Simulation summary

[LDA] AlAuHf (F4̄3m): directionally averaged hole effective mass (harmonic mean) = 0.256 m_0, G_VRH = 65.98 GPa, Hill Young's modulus EH = 171.8 GPa, C11 = 213.3 GPa, C12 = 109.8 GPa
[AM05] Ag2CdSiSe4 (Pmn21): directionally averaged hole effective mass (harmonic mean) = 0.717 m_0
[r²SCAN] AlHg₂AuS₄ (I4̄2m) (remark: doubtful: the gap is so narrow that the bands may be inverted): directionally averaged hole effective mass (harmonic mean) = 0.866 m_0
[r²SCAN] AlGaCdSe₃Te (P1): directionally averaged hole effective mass (harmonic mean) = 0.425 m_0
[r2SCAN+D3(BJ)] Zn₅CdMgS₇ (R3m): directionally averaged hole effective mass (harmonic mean) = 0.621 m_0
[r²SCAN] GaLaCO (R3̄m): directionally averaged hole effective mass (harmonic mean) = 0.974 m_0
[r²SCAN] Lu2C3N6 (C2/m) (remark: doubtful): directionally averaged hole effective mass (harmonic mean) = 1.433 m_0
[PBEsol] MgP₂O₆ (magnesium metaphosphate) (P3̄1m): directionally averaged hole effective mass (harmonic mean) = 2.850 m_0, G_VRH = 113.3 GPa, Hill Young's modulus EH = 279.9 GPa, C11 = 490.9 GPa, C12 = 151.2 GPa